Calculated properties

Compound & Symmetry & Theory & Result \\
\hline
As1 Fr1 Ni1 O4 & R-3 & r2SCAN+U & minimum As–O interatomic distance 1.67 Å; minimum Ni–O interatomic distance 2.08 Å; minimum Fr–O interatomic distance 2.98 Å \\
Au1 La1 Pd2 & Pmma & DFT-r2SCAN & nearest-neighbour Pd–Pd distance 2.70 Å; minimum Pd–Au interatomic distance 2.76 Å; minimum La–Pd interatomic distance 2.92 Å \\
Al3 Sc5 Ti1 & P6_3/mcm & DFT-r2SCAN & minimum Sc–Al interatomic distance 2.78 Å; nearest-neighbour Sc–Sc distance 3.04 Å; nearest-neighbour Ti–Ti distance 3.04 Å \\
K3 Np1 Te6 Ti2 & C2/m & r2SCAN+rVV10 & minimum Ti–Te interatomic distance 2.87 Å; minimum Np–Te interatomic distance 3.12 Å; minimum K–Te interatomic distance 3.36 Å \\
CsKYb2Bi2 & P4mm & r2SCAN+rVV10 & minimum Yb–Bi interatomic distance 3.19 Å; minimum Cs–Bi interatomic distance 3.79 Å; minimum K–Bi interatomic distance 3.84 Å \\
Hf1 Nb2 Sb1 & Cmcm & DFT-r2SCAN & minimum Nb–Sb interatomic distance 2.82 Å; nearest-neighbour Nb–Nb distance 2.84 Å; minimum Hf–Sb interatomic distance 2.90 Å \\
Al1 Fe1 Pu1 & C2/m & DFT-r2SCAN & minimum Pu–Fe interatomic distance 2.39 Å; minimum Fe–Al interatomic distance 2.52 Å \\
C2 S1 Sc6 Se3 & C2/m & DFT-r2SCAN & minimum Sc–C interatomic distance 2.36 Å; minimum Sc–S interatomic distance 2.57 Å; minimum Sc–Se interatomic distance 2.64 Å \\
Y2CoGaC & P4/mmm & DFT-r2SCAN & minimum Co–C interatomic distance 1.83 Å; minimum Y–C interatomic distance 2.51 Å; minimum Y–Ga interatomic distance 3.10 Å \\
Cl8 Cu2 K1 Ti1 & P-1 & r2SCAN+U+rVV10 & minimum Cu–Cl interatomic distance 2.22 Å; minimum Ti–Cl interatomic distance 2.29 Å; minimum K–Cl interatomic distance 3.09 Å \\
Au3 Ge4 La2 Ti1 & P-4m2 & DFT-r2SCAN & minimum Au–Ge interatomic distance 2.55 Å; minimum Ti–Ge interatomic distance 2.64 Å; minimum La–Au interatomic distance 3.32 Å \\
Ba1 Cl6 In2 Sr1 & R3 & r2SCAN+rVV10 & minimum In–Cl interatomic distance 2.87 Å; minimum Sr–Cl interatomic distance 2.89 Å; minimum Ba–Cl interatomic distance 3.03 Å \\
Hf1 Mo14 Ti1 & Cmmm & DFT-r2SCAN & nearest-neighbour Mo–Mo distance 2.68 Å; minimum Hf–Mo interatomic distance 2.74 Å; minimum Ti–Mo interatomic distance 2.74 Å \\
Rb6OsP4 & P63mc & r2SCAN+rVV10 & minimum Os–P interatomic distance 2.26 Å; minimum Rb–P interatomic distance 3.36 Å \\
Ag1 Cs3 Po1 & P6_3/m & r2SCAN+rVV10 & nearest-neighbour Ag–Ag distance 2.78 Å; minimum Cs–Ag interatomic distance 3.74 Å; minimum Cs–Po interatomic distance 3.92 Å \\
RbK3I4 & P2/c & r2SCAN+rVV10 & minimum K–I interatomic distance 3.47 Å; minimum Rb–I interatomic distance 3.60 Å \\